DFT results

Q: What does PBEsol give for the band of the up-and-down vibration of H bonded to three Ru (mixed with the in-plane vibration of H bonded to three Ru; one mode per cell) at the reacting site before the step Me* + H* → CH4 (earlier: CH4 dissociates at a bond to H) on clean Ru(0001) surface (1.0 nm² cell) (remark: not checked against measurements)?
A: The infrared intensity (per cell, field normal to the surface) is 0.0 km/mol.

Task: estimate the RPBE on r2SCAN geometries result for nickel in an interstitial position (Ni_i) in Zr in P63/mmc (remark: not checked against measurements).
Answer: solution energy (against bulk Ni) 0.70 eV

Task: estimate the r2SCAN molecular dynamics result for one impact of a neutral 25 eV Ar atom on Si0.5Ge0.5(100)-(2×1):Cl surface with one Cl bonded to each dimer atom (incident along the normal, aimed at a point 0.1 Å from the highest atom, which is Cl, on a line that passes 0.10 Å from Cl 2.0 Å above the top and 0.75 Å from Ge at the top, slab at 0 K, depths below the host's highest atom, negative above it) (remark: one trajectory, not a mean).
Answer: gain in potential energy (at 63.9 fs) 5.66 eV, gain in potential energy (at 87.5 fs) 11.86 eV, gain in potential energy (at 129.2 fs) 14.91 eV and gain in potential energy (at 465.2 fs) 12.66 eV

Task: estimate the transition-state theory on r2SCAN+rVV10 (no better than guessing on published processes) result for the initial uptake of MoCl5 after the inhibitor (dimethylamino)trimethylsilane (100 Pa; a layer with a one-molecule gap in each cell wherever it stays) on bare (001) face of TiSi2 in the C54 structure versus a-SiO2 with an areal OH density of 4.1 nm⁻² (precursor at 10 Pa) (remark: this method missed its lab check on sticking probabilities; first steps on ideal surfaces, not a film's selectivity; one patch of a glass that a learned potential made; the slab has a lower form; this approach missed its lab check on selectivity).
Answer: log10 of the uptake rate on TiSi2(001) over that on SiO2 (250 °C) 6.2